First-principles data

GdY2Fe9 in No. 160 was studied in SevenNet-l3i5 (machine-learned potential), where its Debye temperature from elastic constants equals 267.6 K.
ordered Sn0.5Si2.5C in No. 8 was studied in PET-OMAD-S (machine-learned potential), where its Debye temperature from elastic constants equals 535.5 K.
Within PET-OMat-S (machine-learned potential), MgPtMnO4 in No. 74 is found to have a Debye temperature from elastic constants of 375.3 K.
Within MACE-MPA-0 (machine-learned potential), TiInO3 in R3c is found to have a Debye temperature from elastic constants of 429.6 K.